Calculated properties

Q: What does DFT (r2SCAN) give for Mg5In6Sn (Immm)?
A: The nearest neighbours (Mg–In) is 3.11 Å and the nearest neighbours (Mg–Sn) is 3.15 Å.

Q: What does DFT (r2SCAN) give for lanthanum selenate (La2(SeO4)3) (R-3c)?
A: The nearest neighbours (Se–O) is 1.64 Å and the nearest neighbours (La–O) is 2.38 Å.

Q: What does DFT (r2SCAN) give for CuIrSiS4 (Imma)?
A: The nearest neighbours (Cu–S) is 2.27 Å, the nearest neighbours (Si–S) is 2.28 Å and the nearest neighbours (Ir–S) is 2.36 Å.

Task: estimate the r²SCAN+rVV10 result for Rb4TlBr5 (I4/m).
Answer: nearest neighbours (Tl–Br) 3.34 Å and nearest neighbours (Rb–Br) 3.38 Å

Task: estimate the r²SCAN+rVV10 result for PdGeO4 (C2/m).
Answer: nearest neighbours (Ge–O) 1.90 Å and nearest neighbours (Pd–O) 1.99 Å

Q: What does DFT (r2SCAN) give for La3Rh2In3 (C2/m)?
A: The nearest neighbours (La–Rh) is 2.65 Å, the nearest neighbours (Rh–In) is 2.72 Å, the nearest neighbours (La–In) is 3.34 Å and the nearest neighbours (In–In) is 3.38 Å.

Q: What does r²SCAN+rVV10 give for C5NCl5 (Pc)?
A: The nearest neighbours (C–N) is 1.32 Å, the nearest neighbours (C–C) is 1.40 Å and the nearest neighbours (C–Cl) is 1.70 Å.

Task: estimate the DFT (r2SCAN) result for ScPd2Au2 (C2/m).
Answer: nearest neighbours (Sc–Pd) 2.80 Å and nearest neighbours (Pd–Au) 2.84 Å